Computed values

Q: What does PBEsol give for B2 MgAg (space group Pm-3m) (at a pressure of 5 GPa)?
A: The a is 3.219 Å, the ρ is 6.580 g/cm³, the average nearest-neighbor distance ⟨dNN⟩ is 2.788 Å, the shortest Ag–neighbor distance in the first coordination shell is 2.788 Å, the longest Ag–neighbour distance in the first coordination sphere is 2.788 Å and the (V − V0)/V0 is -5.822 %.
Measurements on MgAg (beta', Pm-3m) at ambient pressure find a density of 6.033 g/cm³ (single crystal, 300 K). Measurements on MgAg (B2, Pm-3m) at ambient pressure find a = 3.32 Å.